4H-silicon carbide, Moᵢ defect, 4H polytype, charge +2, spin 1, about Cs symmetry, nucleus: Mo with 6 C at 2.13 to 2.30 Å and 6 Si at 2.20 to 2.57 Å, part of the defect and with the most spin; DFT-HSE06 (remark: not checked against measurements; the ground state is unsure); ⁹⁵Mo nuclear quadrupole coupling constant: -3.48 MHz; η: 0.60
bixbyite In2O3 (space group Ia-3), Mo on In's site next to Si on In's site, charge +2, spin 1, on the In site with 6 O at a mean 2.19 Å and the In site with 6 O at a mean 2.19 Å, about C1 symmetry, nucleus: Mo with 6 O at 1.92 to 2.27 Å, part of the defect and with the most spin; DFT-HSE06 (remark: not checked against measurements); ⁹⁵Mo nuclear quadrupole coupling constant: 7.28 MHz; η: 0.40